Computed values

crystal  symmetry  case  method  remark  result
Ti3HfAs2P2  #156  -  r2SCAN  -  unit-cell parameter a 3.598 Å; c 12.04 Å; density ρ 6.568 g/cm³; nearest-neighbor distance averaged over all atoms 2.510 Å; shortest interatomic contact 2.446 Å
In4Ag4Se5S3  #1  -  HSE06  -  calculated band gap E_g 1.34 eV
WV8  #139  (101) slab, 8.5-Å-thick slab  HSEsol  doubtful: it includes the strain energy of another functional's geometry  γ_surf 2.99 J m⁻²
Y2SSeH2  #164  (11-20) slab, 7.5-Å-thick slab  HSE06  -  conduction band minimum below the vacuum level 2.84 eV